{"formula": "aqueous conversion of [Ce(H2NSO3)(H2O)8]²⁺ (tricapped trigonal prismatic, doublet, ligand bound by 1 sulfuryl O) to [Ce(H2NSO3)(H2O)7]²⁺ (dodecahedral, doublet, ligand bound by 1 sulfuryl O)", "case": "balanced by liquid water; ligand, in any protonation state: sulfamate", "xc": "LC-ωPBE-D3(BJ)/SMD//B3LYP-D4 with no outer waters", "remark": "not checked against measurements", "standard free energy change ΔG° at 25 °C [kJ mol⁻¹]": -4.9}
{"formula": "fluorinated MgO(111), 13.1/nm² bridging F, 2.2/nm² adsorbed HF", "case": "in-plane supercell area: 0.92 nm2", "xc": "r2SCAN+rVV10", "average Bader charge on added F atoms coordinated to 1 H [e]": -0.76, "mean length of the F-H bonds formed by added F with H coordination number 1 [Å]": 0.937}
{"formula": "hexagonal GaN", "case": "Mn-vacancy pair (Mn(Ga)–V(Ga)), charge +2, spin 5/2, about Cs symmetry, nucleus: Ga with 4 N at 1.92 to 2.00 Å, 3.17 Å from the atom with the most spin, mean of 2 alike", "xc": "HSE06", "remark": "a state with opposed spins is lower; the ground state is unsure; the isotropic part lacks core polarization", "isotropic hyperfine parameter a(⁶⁹Ga) [MHz]": 14.3, "b(⁶⁹Ga) (axial hf term, A∥ = a + 2b) [MHz]": 0.74}
{"formula": "added chlorine atom in amorphous Ru72B28", "case": "in a single cell, highest saddle point of the easiest unbounded migration path, Ru neighbours at 2.16, 2.16, 2.19, 2.67 Å, ZPE-uncorrected", "xc": "RPBE on rescaled r2SCAN geometries", "remark": "not checked against measurements; a most stable site has a host atom moved to another place, and a lower one may have been missed; one hop may have a higher saddle; for H in metallic glasses such barriers are mostly above the measured ones; a learned potential made the glass", "diffusion activation energy ED [eV]": 2.63}
{"formula": "wurtzite Zn0.67Mg0.33O(0001) thin-film capacitor with its top and bottom Pd(111) electrodes shorted together", "case": "8 cation planes thick, ordered alloy with zigzag chains of the rarer cation, fcc Pd strained to fit the film, abrupt single-domain model, at the interface the polarization points away from", "xc": "r2SCAN+rVV10", "remark": "not checked against measurements", "vertical distance between the outermost film cations and the electrode's surface plane [Å]": 2.64, "rumpling of the electrode's first atomic plane [Å]": 0.18, "net charge of the nearer electrode half by Bader partitioning, normalised to interface area [e/nm²]": 2.06, "average net Bader charge of the outermost O in the film [e]": -1.26, "maximum protrusion of film oxygen beyond the film's outermost cations [Å]": 0.57}
{"formula": "HfO2", "sg": "Pca21", "case": "Ti on Hf's site next to interstitial H, charge +2, C1 symmetry, local vibrational mode: the 3rd highest of 3, a bend or wag of H across its bond to O", "xc": "HSE06 at r2SCAN's lattice", "remark": "may lie within the host's longitudinal optical band", "ω_harm [cm^-1]": 809}
{"formula": "reaction Ni(iPr-dad)2* → Ni(iPr-dad)* + iPr-dad* on Al/Ni-terminated NiAl(110) precovered with 1.8 CH3CH(CH2)CH3 per nm²", "case": "1.64 nm² cell, iPr-dad: 1,4-diisopropyl-1,4-diazabutadiene", "xc": "RPBE//rev-vdW-DF2", "remark": "DFT didn't follow the whole path; the reactant is unbound in this method, so this means little", "activation barrier relative to the adsorbed reactant [eV]": 2.45}
{"formula": "AlN:Zn,Zr (8.33 and 8.33 cat%, respectively), layered hexagonal structure with the layers fixed flat", "case": "in-plane lattice fixed to that of wurtzite (0001) at -2% biaxial strain, one Al40Zn4Zr4N48 special quasirandom structure", "xc": "PBEsol", "remark": "not checked against measurements", "ΔE relative to the wurtzite film [meV per formula unit]": 465.9}
{"formula": "orthorhombic Sb2S3", "case": "H in an interstitial position (H(i))", "xc": "r2SCAN+rVV10", "nearest-neighbour H–S distance, charge state +1 [Å]": 1.36, "nearest-neighbour H–Sb distance, charge state -1 [Å]": 1.77}
{"formula": "HF-covered rutile GeO2(110) (3.7 HF/nm², initially bare)", "case": "reaction HF(g) → HF(surface, split or whole), in-plane supercell area: 1.07 nm2", "xc": "HSE06//r2SCAN+rVV10", "remark": "not checked against measurements; sensitive to the slab's thickness", "integral reaction energy at this coverage, averaged from zero coverage [eV]": -1.46, "average ΔE of reaction over the coverage range from 2.8 per nm² to the present coverage [eV]": -1.09}
{"formula": "cubic AlSb", "sg": "F-43m", "case": "pure shear stress on the (111) plane in the [11-2] direction", "xc": "r2SCAN", "remark": "on a k-mesh that may miss the band edges", "calculated energy gap Eg at a shearing strain of 38.5% [eV]": 0.00, "calculated energy gap Eg at a shearing strain of 42% [eV]": 0.00, "calculated energy gap Eg at a shearing strain of 45.5% [eV]": 0.00}
{"formula": "inward diffusion of O at the Al-terminated γ-TiAl(110) surface", "case": "indices of the four-atom cell, the most weakly bound atom of an adsorbed layer of 10.2 O atoms/nm² (7 per cell), with the others left on the surface, from its most stable site up to 2.15 Å deep to that 2.15 to 5 Å deep", "xc": "RPBE + harmonic transition-state theory on rescaled rev-vdW-DF2 geometries and vibrations", "remark": "not checked against measurements; metastable, as a structure with another adatom moved lies lower", "lg(k/s⁻¹) at 200 °C": -1.2, "lg(k/s⁻¹) at 300 °C": 1.2, "lg(k/s⁻¹) at 400 °C": 3.0}
{"formula": "cubic Cu", "sg": "Fm-3m", "case": "atomic iodine adsorbed on the (111) surface, I adsorbed in a threefold fcc hollow at the close-packed B step (triangular microfacet), coordinated to 2 edge and 1 terrace Cu, one adsorbate every 7.6 Å along the step, unreconstructed stepped (332) with 11.7 Å wide terraces", "xc": "RPBE on rescaled PBEsol geometries", "remark": "not checked against measurements", "E − E(most stable terrace site) [eV]": -0.23}
{"formula": "ZnTe", "sg": "F-43m", "case": "Al on Zn's site next to P on Te's site, charge 0, C3v symmetry, further mode above the host's phonon bands: the only one calculated, largest on a Zn with 4 Te as neighbours", "xc": "r2SCAN", "remark": "the defect has a further local mode, which wasn't calculated; further local modes may be missing", "ω_harm [cm^-1]": 231}
{"formula": "an extra K atom in amorphous Ni50Ta50", "case": "relaxed from the largest voids, mean over sites", "xc": "r2SCAN", "remark": "a learned potential made the glass", "QB(K), relaxed site [e]": 0.47, "QTAIM atomic volume of K at the equilibrium position [Å3]": 13.4, "magnetic moment of K at its equilibrium site [Bohr magnetons]": 0, "nearest-neighbour distance from K at its equilibrium position [Å]": 2.54}
{"formula": "silanol-terminated SiO2 (α-cristobalite, (101) face) with 4.9 single ≡Si–OH sites per nm²", "case": "O atom (in C9H17N2O3Zr; bonded to O and C; accepting an H bond from O) of the adsorbed product of the step O-Zr(C5H5)(NMe2)2* + O3 → O-Zr(C5H5)(NMe2)(NMeCH2-OOOH)* (earlier: ZrCp(NMe2)3 binds at O-H and loses NMe2 as HNMe2), adsorption density 0.61 nm⁻²", "xc": "r2SCAN ΔSCF on r2SCAN+rVV10 geometries", "remark": "not checked against measurements; the product may have lower forms; less sure, as electrons probably drifted into a level that the hole pulls down", "O 1s core-level shift (CLS) from O bonded to O in the free O3 molecule [eV]": -2.59, "final-state relaxation contribution to the O 1s chemical shift referenced to O bonded to O in the free O3 molecule [eV]": -1.97}